1. a-InGaZnO (In:Ga:Zn = 2:1:3), pristine structure: r2SCAN ΔSCF (remark: such values missed their lab check; a learned potential made the glass) ΔΔE_B(O 1s − In 3d), atom-averaged, relative to crystalline In₂O₃, highest of 7 quenched samples 0.13 eV, 1-standard-deviation spread of the change in the mean oxygen 1s minus indium 3d binding energy difference over 7 quenched samples 0.07 eV, change in mean BE difference (O 1s minus Zn 2p) relative to crystalline ZnO, 7-sample quench average -0.39 eV, change in the mean O 1s − Zn 2p binding-energy difference relative to crystalline ZnO, lowest of 7 quenched samples -0.51 eV, ΔΔE_B(O 1s − Zn 2p), atom-averaged, relative to crystalline ZnO, highest of 7 quenched samples -0.31 eV, 1-standard-deviation spread of the change in the mean oxygen 1s minus zinc 2p binding energy difference over 7 quenched samples 0.07 eV
2. amorphous In-Ga-Zn oxide (In:Ga:Zn = 3:1:1), defect-free, quenched sample 7: LAK ΔSCF on r2SCAN geometries (remark: such values missed their lab check; a learned potential made the glass) shift of the mean ΔBE (O 1s − In 3d) from its value in crystalline In₂O₃ 0.02 eV, average O 1s − Ga 2p core-level binding energy difference minus that of crystalline β-Ga₂O₃ -0.34 eV, shift of the mean ΔBE (O 1s − Zn 2p) from its value in crystalline ZnO -0.56 eV
3. amorphous indium-zinc oxide (1:2 In:Zn), melt-quench model no. 7, without defects: LAK ΔSCF on r2SCAN geometries (remark: such values missed their lab check; a learned potential made the glass) shift of the mean ΔBE (O 1s − In 3d) from its value in crystalline In₂O₃ 0.04 eV, shift of the mean ΔBE (O 1s − Zn 2p) from its value in crystalline ZnO -0.53 eV
4. a-InGaZnO (In:Ga:Zn = 1:4:1), melt-quench model no. 6, without defects: HSE06 ΔSCF on r2SCAN geometries (remark: such values missed their lab check; a learned potential made the glass) shift of the mean ΔBE (O 1s − In 3d) from its value in crystalline In₂O₃ 0.26 eV, average O 1s − Ga 2p core-level binding energy difference minus that of crystalline β-Ga₂O₃ -0.12 eV, shift of the mean ΔBE (O 1s − Zn 2p) from its value in crystalline ZnO -0.08 eV